Calculated properties

| Compound | Space group | System | Theory | Bader charge of the V atom (defect charge 0) [e] | Bader charge of the V atom (defect charge -1) [e] |
|---|---|---|---|---|---|
| zincblende gallium(III) antimonide | F-43m | substitutional vanadium impurity at the gallium site | r2SCAN+rVV10 | 1.02 | 0.93 |